First-principles data

Within r²SCAN, InAlNSb (No. 156) is found to have a density of states N(E) averaged over approximately EF ± 0.4 eV of 0.134 states/eV per atom.
Within mBEEF, rock-salt titanium monocarbide (No. 225) is found to have a density of states N(E) averaged over approximately EF ± 0.4 eV of 0.136 states/eV per atom.
Co₃Cu₂Al₈ (No. 65) was studied in GGA-PBEsol, where its bulk modulus B equals 128 GPa.
the W₂Al₅ (100) surface (No. 127) (18.2 Å film) was studied in HSE, where its vacuum work function equals 4.65 eV.
Within r²SCAN, LiCu₄Zn₄ (No. 139) is found to have a theoretical density of 7.715 g/cm³, an average nearest-neighbor distance of 2.572 Å, an a of 7.828 Å, a unit cell dimension c of 3.671 Å and an average nearest-neighbor distance around Cu (CN = 12) of 2.596 Å.
Within r2SCAN+SOC, a substitutional Ga impurity at the Al site (7-fold site) in SrCu₂Al₃ (No. 63) (1 in 12) (remark: doubtful: it includes the strain energy of another functional's geometry) is found to have a substitutional energy of -0.09 eV.
Within PET-OMat-S (machine-learned potential), Ti₁₀Mn₈FeRu (No. 139) is found to have a S-wave velocity of the polycrystalline material of 3.007 km/s and an elastic Debye temperature θD of 422.5 K.
In2Ga2N3As (P3m1) was studied in GGA-PBEsol, where its density of states N(E) averaged over approximately EF ± 0.4 eV equals 0.077 states/eV per atom.
Within r²SCAN, a neutral vacant Hf site (site 4 of 5) in Hf₅ZrN₄O₆ (No. 8) (32-atom cell) is found to have a calculated largest spacing between adjacent energy levels near the Fermi level of 2.204 eV.
A substitutional Cd impurity at the Mg site in Mg₃Y₃Cu₂Ga (No. 189) (1 in 9) was studied in SG4, where its density of states N(E) averaged over approximately EF ± 0.4 eV equals 0.716 states/eV per atom.
A freestanding sheet of ordered MoS₁.₂Se₀.₈ (No. 8) (2 layers) was studied in r2SCAN+D3(BJ)-ATM, where its electron affinity equals 4.23 eV.
Within GGA-PBEsol, Pb₄Sn₄S₂TeSe₅ (No. 6) is found to have an E_form of -0.47 eV/atom.
Within GGA-PBEsol, a substitutional Zn impurity at the Au site in Sc₃CoAu₂ (No. 123) (12.5% Zn) is found to have a density of states N(E) averaged over approximately EF ± 0.4 eV of 0.741 states/eV per atom and a spin polarization ratio near the Fermi energy of -0.79 %.
A substitutional La impurity at the Ba site (12-fold site) in Ba₃Mg₂Cu₂Sb₄ (No. 164) (1 in 12) was studied in DSH, where its calculated largest spacing between adjacent energy levels near the Fermi level equals 0.299 eV and its calculated gap between the highest occupied and lowest unoccupied levels equals 0.000 eV.
the BaPtAuBi₂ (100) surface (No. 11) (10.0 Å film) was studied in GGA-PBEsol, where its surface energy per unit area equals 0.62 J m⁻².
Within r²SCAN, Ba₄Hf₂ZrTiS₁₂ (No. 107) is found to have a calculated band-gap energy of 0.56 eV.
Within GGA-PBEsol, a (001) film of Ca2CdO3 (about 10 Å thick ({110} on the underlying cubic axes)) is found to have a calculated band-gap energy of 1.50 eV.
Within EAM (force field), Mo₂W₂Pd₇Pt (No. 25) is found to have a highest zone-center phonon frequency of the computed cell of 193.7 cm⁻¹ and a mixing enthalpy with respect to Pmmn MoWPt₄ and Pmmn MoWPd₄ of -4.130 meV/atom.
Within HSE, BeCd3Zn2Te6 (P1) is found to have a calculated largest spacing between adjacent energy levels near the Fermi level of 1.976 eV and a calculated gap between the highest occupied and lowest unoccupied levels of 1.976 eV.
Within r²SCAN, A15 Zr₃Au (No. 223) is found to have a density of states N(E) averaged over approximately EF ± 0.4 eV of 0.947 states/eV per atom.
Zn3Cd5S8 (Cm) was studied in MACE-MPA-0 (machine-learned potential), where its bulk modulus B equals 56 GPa.
Within r²SCAN, Mn₂Co₄Ga₂C (No. 139) (remark: doubtful: it relaxed to a cell whose proportions differ from the given one's by over 8%) is found to have an E_form of -0.20 eV/atom.
Within GGA-PBEsol, neutral antisite Ga on the Al sublattice in PdGa₄Al (No. 140) (24-atom cell, from the pure elements) is found to have a ΔEf of 0.19 eV.
Within r2SCAN+rVV10, a substitutional Pt impurity at the Ir site in MgIrP (No. 14) (25% Pt) is found to have a density of states N(E) averaged over approximately EF ± 0.4 eV of 0.233 states/eV per atom.
the Ir₃Rh₂ (110) surface (No. 139) (7.6 Å film) was studied in r2SCAN+SOC, where its vacuum work function equals 5.42 eV.
A film, in (111) orientation, of Pd₆Zn₂B (about 9 Å thick (on the ordered crystal's own axes), with Ni for the outermost Pd) was studied in HSE, where its vacuum work function equals 4.56 eV.
Within r2SCAN+SOC, the (100) surface of Mg8Bi (I4/mmm) (9.7 Å film) is found to have a density of states N(E) averaged over approximately EF ± 0.2 eV of 0.430 states/eV per atom.
Within r2SCAN+rVV10+SOC, the LaPdGa (101̄0) surface (No. 189) (6.2 Å film) (remark: doubtful) is found to have a density of states N(E) averaged over approximately EF ± 0.2 eV of 0.728 states/eV per atom.
the Sr₄Sb₂N (100) surface (No. 139) (7.5 Å film) was studied in HISS, where its vacuum work function equals 3.25 eV.
Within LDA+U, the (110) face of strontium pyrovanadate (Sr₂V₂O₇) (No. 12) (17.6 Å film) (remark: doubtful: it includes the strain energy of another functional's geometry) is found to have a surface energy per unit area of 0.71 J m⁻².
Within HISS+SOC, a neutral O interstitial in Cd6SSe5 (P31m) (36-atom cell) is found to have a calculated largest spacing between adjacent energy levels near the Fermi level of 1.971 eV and a calculated gap between the highest occupied and lowest unoccupied levels of 1.971 eV.
A substitutional Nb impurity at the W site (next to 8 V) in V₅W₄ (No. 164) (1 in 16) was studied in GGA-PBEsol, where its substitutional energy equals 0.36 eV.